First-principles data

ZrRu5Al4 in P4/mmm by DFT (r2SCAN) => volume 14.1 Å³ per atom
Sc6Fe2Co in Immm by DFT (r2SCAN) => volume 19.4 Å³ per atom
orthorhombic rubidium lutetium cadmium selenide (RbLuCdSe3) in Cmcm by r²SCAN+rVV10 => hole mass (along a) 0.31 m_e, hole mass (along c) 1.4 m_e, hole mass (along b) 3.2 m_e
Ba2MgAg3In4 in P-4m2 by DFT (r2SCAN) => permittivity at 633 nm (ε1) -9.5, permittivity at 633 nm (ε2) 9.4